When a surface Mo atom (bonded to 10 Mo, and to Ga of the adsorbate; 0.1 Å below the adsorbate-free surface's top heavy atom; one of 3 alike) beside reacted GaEt3 (split into C4H10Ga (on Mo) and C2H5 (on Mo)) on clean Mo(110) (coverage 0.89 per nm²) is calculated with RPBE ΔSCF on r2SCAN+rVV10 geometries (remark: its lab check passed, but had no case like this; other products may be lower), the EB(Mo 3d5/2) (EF = 0, calibrated to one experimental line) is 227.55 eV and the ΔBE(Mo 3d5/2) vs. the substrate peak is -0.35 eV.